a regular Si-O bond near the interface of SiO2 on Si(001), 0.7 Å into the amorphous SiO2 from interface 1, total charge 0, reaction: among the atoms of Si-O + HF, a step that breaks F-H and forms Si-F and O-H
functional: HSE06
remark: one path at one site in one model; the reactants have a lower arrangement; not checked against measurements
E_FS − E_IS: 0.53 eV

c-silicon, Pt at a substitutional site neighboring a native Si interstitial (Pt(Si)–Siᵢ), net spin 1 μB at charge +1 and 0 μB at charge 0
functional: HISS
remark: it has rearranged away from the named sites
ΔQ in the one-dimensional configuration coordinate diagram (+1/0): 2.13 amu^½ Å
maximum displacement of any atom between the q = +1 and q = 0 geometries: 0.15 angstrom

amorphous-phase Ga₂O₃, Ga atom (neighbours O at 1.95, 2.00, 2.09, 2.32 and 2.34 Å; H at 1.55 Å; nearest metal Ga at 3.07 Å; 1.55 Å from the defect) at interstitial H (charge -1; as H on metal; nearest metals Ga at 1.6 Å, Ga at 2.8 Å, Ga at 2.9 Å, Ga at 3.0 Å and Ga at 3.2 Å)
functional: r²SCAN
remark: not checked against measurements; a learned potential made the glass; usually not the lowest form at this charge; without the cell's charged background, about 0.2 eV higher per unit of positive charge; with the core hole its sign may differ
initial-state Ga 1s core-level shift (CLS) from the mean Ga binding energy in the defect-free film: 0.10 eV
initial-state chemical shift of the Ga 1s XPS binding energy from the same atom's defect-free value: -0.82 eV

interstitially incorporated Na in amorphous HfSiO₄, Fermi level at mid-gap
functional: HSE06 on r²SCAN geometries
remark: not checked against measurements; a learned potential made the glass
equilibrium charge state: 1 e

a shorted capacitor of tetragonal (P4mm) PbTiO3 (001) between Rh(001) electrodes, 16 cation planes thick, ending in TiO2 below and PbO above, fcc Rh strained to fit the film, abrupt single-domain model, polarized away from the top interface, at the interface that the polarization points away from
functional: r²SCAN+rVV10
remark: not checked against measurements
O(film)–Rh(electrode) contacts per unit interface area: 6.6 per nm²
shortest contact distance between film O and electrode Rh atoms: 2.00 angstrom
average O–Rh contact length (O in the film, Rh in the electrode): 2.00 angstrom
Pb(film)–Rh(electrode) contacts per unit interface area: 6.6 per nm²
shortest contact distance between film Pb and electrode Rh atoms: 2.66 angstrom
average Pb–Rh contact length (Pb in the film, Rh in the electrode): 2.66 angstrom

a-InGaZnO (In:Ga:Zn = 1:1:4), Zn atom (bonded to 4 O; to 5 O without the defect; 2.23 Å from the defect) at an O vacancy (charge +2; the missing O was bonded to 2 In and 2 Zn; nearest metals Zn at 2.2 Å, Zn at 2.2 Å, Ga at 2.7 Å, In at 2.8 Å and In at 2.9 Å)
functional: LAK on r²SCAN geometries
remark: such values missed their lab check; a learned potential made the glass
⁶⁷Zn quadrupolar coupling constant C_Q: -20.9 MHz

a-InGaZnO (In:Ga:Zn = 1:4:1), Ga atom (bonded to 5 O; 3.94 Å from the defect) at an O vacancy (charge 0; the missing O was bonded to 1 In, 1 Ga and 2 Zn; nearest metals Zn at 1.7 Å, In at 1.7 Å, Zn at 1.8 Å, Ga at 2.4 Å and Ga at 3.6 Å)
functional: HSE06 on r²SCAN geometries
remark: such values missed their lab check; a learned potential made the glass
C_Q (e²qQ/h) of ⁷¹Ga: 16.4 MHz

α-cristobalite SiO2(101) with 4.9 single silanols per nm², band of the skeletal bend at CH bonded to two C and Ir (mixed with the antisymmetric Ir-C stretch of CH bonded to two C and Ir; the 2nd highest in wavenumber of 4 such; 2 modes per cell) at the reacting site after the step O-H* + Ir(MeCp)(chd) → O-Ir(chd)* + MeCpH (chd = 1,3-cyclohexadiene), 1.6 nm² cell
functional: rev-vdW-DF2
remark: such values missed their lab check in r2SCAN+rVV10; the product may have lower forms; less sure, as it couples to atoms that were held
intensity-weighted ⟨ν̃_harm⟩: 600 cm-1

non-crystalline SiOCN with 11 atom % H (represented by Si₄₀O₄₀N₁₈C₁₀H₁₄), reaction Si-O + HCl → Si-Cl + H-O of one molecule with one Si-O bond, at one 1.66 Å bond picked as typical, with the attacked Si bonded to 2 O, 1 N and 1 C, and the leaving O to 2 Si at an angle of 120° to the bond
functional: rev-vdW-DF2 on r²SCAN+rVV10 geometries
remark: barely checked against measurements; the glass is a bond-switching model; probably about 0.2 eV too low, to judge by coupled cluster on molecules; the highest of 2 saddles
energy of the transition state with respect to the separated reactants (free molecule and glass): 1.97 eV
energy barrier relative to the most stable pre-reaction complex at the bond: 1.98 eV

amorphous In-Ga-Zn oxide (In:Ga:Zn = 1:3:6), O atom (bonded to 2 Ga and 2 Zn; 3.38 Å from the defect) at an O vacancy (charge +2; the missing O was bonded to 2 Ga and 1 Zn; nearest metals Ga at 1.6 Å, Ga at 2.0 Å, Zn at 2.4 Å, Ga at 3.3 Å and Zn at 3.3 Å)
functional: HSE06 on r²SCAN geometries
remark: such values missed their lab check; a learned potential made the glass; includes a lasting rearrangement of the glass
electric quadrupole coupling constant C_Q of the O-17 nucleus: 1.75 MHz

reaction AlH(CH3)2* → Al(CH3)2* + H* on Al-terminated RuAl(100) precovered with 2.5 Me-amd per nm², 1.61 nm² cell, Me-amd: N,N'-dimethylacetamidinate
functional: harmonic transition-state theory on RPBE//rev-vdW-DF2
log₁₀ of the forward rate constant k_f (s⁻¹) at 200 °C: 3.7
log₁₀ of the forward rate constant k_f (s⁻¹) at 300 °C: 5.5
log₁₀ of the forward rate constant k_f (s⁻¹) at 400 °C: 6.7
log10 of the reverse rate constant in s⁻¹ at 300 °C, per site at unit coverages: 11.3
log10 of the probability of reaction per impinging gas molecule at 300 °C, provided the layer does not block it: -12.9

Li-Zr co-doped h-BN-like GaN (8.33% Li, 16.7% Zr of cation sites), constrained to be planar, stress-free, one quasi-random Ga36Zr8Li4N48 cell
functional: r²SCAN
remark: not checked against measurements
energy relative to the wurtzite phase: 269.8 meV per formula unit

amorphous HfO₂/monolayer WSe₂ stack, O vacancy (charge 0; 1.5 Å into the amorphous HfO2 from the interface; nearest its centre are Hf at 1.9 Å, Hf at 2.0 Å and O at 2.1 Å) in a stack
functional: PBEsol on HSE06+D3(BJ) geometries
remark: atoms' shifts narrowly missed their lab check; one small model of the interface
defect-induced initial-state Se 3d CLS of a single atom at 3.6 Å from the centre of the defect: 0.00 eV
defect-induced initial-state Se 3d CLS of a single atom at 3.7 Å from the centre of the defect: -0.07 eV
defect-induced initial-state O 1s CLS of a single atom at 3.8 Å from the centre of the defect: -0.12 eV
defect-induced initial-state O 1s CLS of a single atom at 3.9 Å from the centre of the defect: -0.12 eV

c-indium(III) oxide, N incorporated on the O sublattice neighboring a vacant In site (NO–VIn), charge +1, spin 1/2, on the In site with 6 O at a mean 2.19 Å, about C1 symmetry, nucleus: N with 2 O at 1.36 to 1.37 Å, part of the defect and with the most spin
functional: PBEsol on HSE06 geometries
remark: this charge is never the stable one
¹⁴N Fermi contact hyperfine constant: 28.8 MHz
dipolar hyperfine coupling T of ¹⁴N (A∥ = A_iso + 2T): 34.5 MHz
¹⁴N quadrupole coupling constant e²qQ/h: 4.61 MHz
N↑ − N↓ in the atom's Voronoi cell: 0.583 electrons

N vacancy plus H close to the interface between SiO₂ and a polar face of GaN, 3.9 Å into the GaN from interface 1, the Ga face, (0001), of GaN against SiO2
functional: HSE06
remark: one site in one model; the passivant doesn't stay bonded at the defect; this method missed its lab check
(+2/0) charge transition level above the VBM of GaN: 2.13 eV

Ge–O bond-breaking reaction in acid hydrolysis of SiGe oxide with H₃O⁺(aq), modeled by the Ge(OH)₃-OSiH₃ cluster, no further explicit waters, etchant at 1 mol/L, associative path
functional: r²SCAN-D4/SMD//B3LYP-D4
remark: this method missed its lab check; with so few waters the separated reactants lie too high, so the etchant seems too reactive
ΔG of the reactant complex vs. separated reactants (25 °C): -5.8 kJ/mol
ΔG at 25 °C from the separated reactants to the first transition state (Ge–O bond formation with hydrogen transfer): 52.8 kJ/mol
free energy of the adduct intermediate relative to the isolated reactants at 25 °C: 12.6 kJ/mol
product-complex free energy at 25 °C, referenced to the free reactants: 15.0 kJ/mol